Computed values

RaP₂O₆ in P3̄1m / DFT-LDA (remark: doubtful: it includes the strain energy of another functional's geometry) / heat of formation -2.70 eV per atom
YAuOS in Cmme / TASK (remark: doubtful) / directionally averaged hole effective mass (harmonic mean) 0.348 mₑ
Hf4CO3 in Pm-3m / MS0 / heat of formation -1.90 eV per atom
Li2Tl2STe2Se in C2 / GGA-PBEsol / directionally averaged hole effective mass (harmonic mean) 0.266 mₑ / VRH shear modulus G 11.59 GPa / E_Hill 30.65 GPa / frequency of the highest optical mode at Γ in the computed cell 374.5 1/cm / E_mix (ref. Li₂Tl₂STe₃ and Li₂Tl₂SSe₃, both C2) 3.193 meV per atom / polycrystalline Poisson's ratio ν (Hill average) 0.323
Rh2Sb in P63/mmc / GGA-PBEsol / bulk resistivity at room temperature 33.4 uOhm cm
Cu₂ZnSnSeTe₃ in Cm, under biaxial strain of +1% in the (001) plane / PET-OMat-S (machine-learned potential) / E_strain 1.058 meV per atom / mean in-plane stress (negative in compression) 0.572 GPa
HgSbP in Cm, -0.8% uniaxial strain along [010] / r²SCAN / density of states N(E) averaged over approximately EF ± 0.2 eV 0.062 states/eV per atom
Au₂Ag₅ in C2/m / OFR2 (remark: doubtful: it includes the strain energy of another functional's geometry) / heat of formation -0.05 eV per atom
CdHg₂Te₂Se in Cmc2₁ / GAM / heat of formation -0.18 eV per atom
BeMg₂Zn₂Te₅ in R3m, +1.2% strain applied along the [11̄00] axis / GGA-PBEsol / frequency of the lowest Γ-point optical mode (negative values denote imaginary frequencies) 24.61 1/cm / mean clamped-ion dielectric constant 7.292 / static refractive index n(0) averaged over directions 2.700
BaCa₄Bi₂O₂ in Pmm2 / MS1 (remark: doubtful: the cell and its end members may not have kept one structure) / E_mix (ref. Ba₅Bi₂O₂ and Ca₅Bi₂O₂, both P4/mmm) 45.07 meV per atom
Ba4P2O in Cmce, +1% biaxial strain in the (001) plane / GGA-PBEsol / atomic volume 30.9 Å³/atom
BiSbGeO₅ in Cm / r2SCAN+D3(BJ) / mean clamped-ion dielectric constant 4.709 / static refractive index n(0) averaged over directions 2.170
Ti₁₀CdIn in C2/m, -3% strain applied along the [100] axis / GGA-PBEsol (remark: without LO-TO splitting) / highest optical phonon frequency at Γ 263 1/cm
MgZn₂O₃ in I4/mmm, under biaxial strain of +1.5% in the (001) plane / rigid-ion Morse (force field) / E_strain 4.079 meV per atom / mean in-plane stress (negative in compression) 4.537 GPa
Mg₄ZnO₅ in Immm, under an applied pressure of 8 GPa / rigid-ion Morse (force field) / atomic volume 9.0 Å³/atom
orthorhombic cesium lead bromide, uniaxially strained by +1.6% along [010], zero transverse strain / HSE / calculated band gap 3.65 eV
Mg₂LaPd₂ in I4/mmm / HSE / heat of formation -0.77 eV per atom
AgLiTe in Pnma / r²SCAN (remark: doubtful) / CBM effective mass 0.19 mₑ
rock-salt lead selenide in Fm3̄m, -2.4% strain applied along the [111] axis / GGA-PBEsol (remark: doubtful: the gap is so narrow that the bands may be crossed or inverted) / calculated min. direct gap 0.246 eV; vs experimental value: unstrained PbSe (rocksalt, Fm-3m): smallest direct gap = 0.29 eV (300 K)
Cs₂InGaSe₄ in C2 / DFT-LDA / atomic volume 33.0 Å³/atom
InGa₂N₂As in P3m1, under biaxial strain of +3.6% in the (101̄0) plane / SevenNet-l3i5 (machine-learned potential) / frequency of the lowest Γ-point optical mode (negative values denote imaginary frequencies) 56.46 1/cm
Ti₃HfCN₃ in P4/mmm / GFN1-xTB (tight binding) (remark: without LO-TO splitting) / highest optical phonon frequency at Γ 683 1/cm
Mg2PtAg in P4/mmm / DFT-LDA / calculated band gap 0.00 eV
Ti₂AgAl₃ in Cmmm / EAM (force field) (remark: doubtful: it relaxed to a cell whose proportions differ from the given one's by over 8%) / atomic volume 17.4 Å³/atom
Y₂Rh₂PbSi in Imma / DFT-LDA / atomic volume 20.0 Å³/atom
LuCuGe in P6₃/mmc / GGA-PBEsol (remark: without LO-TO splitting) / highest optical phonon frequency at Γ 255 1/cm
BaPbBO₃Br in P3, under biaxial strain of +2.4% in the (0001) plane / GGA-PBEsol / calculated band gap 3.98 eV
Ta2Co in I4/mcm / DFT-LDA / heat of formation -0.29 eV per atom
NbSi₄C₂Ge₃ in Imm2 / MACE-MPA-0 (machine-learned potential) / frequency of the lowest Γ-point optical mode (negative values denote imaginary frequencies) 67.53 1/cm
Ag2LaAs2 in P-3m1 / DFT-LDA / density of states N(E) averaged over approximately EF ± 0.2 eV 0.568 states/eV per atom
Zn₂Ge₂P₃Sb in C2 / r2SCAN+SOC / directionally averaged hole effective mass (harmonic mean) 0.162 mₑ